[HSE06] BaCuScSe₃ in Cmcm, Se 3d5/2 core level: binding energy below the valence band edge = 52.80 eV
[r²SCAN] skippenite (Bi2TeSe2) in R-3m, Se 3d core level, reference: 2H-NbSe2, in space group 194: binding energy below the valence band edge = 53.05 eV, core-level shift = -0.05 eV, initial-state contribution to the core-level shift = 0.03 eV, final-state part of the XPS binding energy shift = -0.08 eV
[HSE06] MgV2O5 in Cmcm, O 1s core level: binding energy below the valence band edge = 528.16 eV
[HSE06] K₃TaF₈ in P6₃mc, K 2p3/2 core level: binding energy below the valence band edge = 289.05 eV
[r²SCAN] La₂MoO₆ in I4̄2m, O 1s core level, reference: IrO2, in space group 136: binding energy below the valence band edge = 527.83 eV, core-level shift = -2.17 eV, initial-state contribution to the core-level shift = -3.54 eV, final-state part of the XPS binding energy shift = 1.37 eV
[HSE06] NASICON CuTi₂(PO₄)₃, P 2p3/2 core level: binding energy below the valence band edge = 132.10 eV
[HSE06] Hf₃GeO₈ in I4̄2m, Ge 3d5/2 core level: binding energy below the valence band edge = 28.32 eV
[HSE06] KInO in C2/m, In 3d5/2 core level: binding energy below the valence band edge = 441.77 eV
[r²SCAN] Sr₂SnO₄ in Cmce, Sn 3d core level, reference: white tin, in space group 141: binding energy below the valence band edge = 484.05 eV, core-level shift = -0.85 eV, initial-state contribution to the core-level shift = -2.69 eV, final-state part of the XPS binding energy shift = 1.84 eV
[r²SCAN] ordered Hg₀.₁₂₅Cd₀.₈₇₅Te in F4̄3m, Te 3d core level, reference: NiTe2, in space group 164: binding energy below the valence band edge = 572.07 eV, core-level shift = -0.55 eV, initial-state contribution to the core-level shift = -1.41 eV, final-state part of the XPS binding energy shift = 0.85 eV
[r²SCAN] Ta2Ni3S8 in Pbam, Ta 4f core level, reference: tantalum, in space group 229: binding energy below the valence band edge = 23.25 eV, core-level shift = 1.65 eV, initial-state contribution to the core-level shift = 1.14 eV, final-state part of the XPS binding energy shift = 0.51 eV
[r²SCAN] CdAs2 in I4122, As 3d core level, reference: arsenic, in space group 166: binding energy below the valence band edge = 40.50 eV, core-level shift = -1.20 eV, initial-state contribution to the core-level shift = -1.36 eV, final-state part of the XPS binding energy shift = 0.16 eV